## gaseous Cr(CO)4, name: tetracarbonylchromium
ωB97X-D3(BJ) results
Hirshfeld charge on Cr: 0.39 e
minimum Hirshfeld charge on a single CO ligand: -0.13 e
maximum Hirshfeld partial charge among the CO ligands: -0.06 e

## gaseous CrH2⁺, sextet, rearranged, cation of: chromium dihydride
ωB97X-D3(BJ) results
Hirshfeld charge on Cr: 0.84 e
Hirshfeld atomic charge of each H: 0.08 e
Hirshfeld atomic spin population of chromium: 4.92
Hirshfeld spin on each H: 0.04

## gaseous CrF2⁺, quartet, cation of: chromium difluoride
ωB97X-D3(BJ) results
Hirshfeld charge on Cr: 1.31 e
Hirshfeld atomic charge of each F: -0.16 e
Hirshfeld atomic spin population of chromium: 2.92
Hirshfeld spin on each F: 0.04

## gaseous CrS⁻, sextet, anion of: chromium monosulfide
ωB97X-D3(BJ) results
Hirshfeld charge on Cr: -0.20 e
Hirshfeld charge on S: -0.81 e
Hirshfeld atomic spin population of chromium: 5.05
Hirshfeld atomic spin population of sulfur: -0.05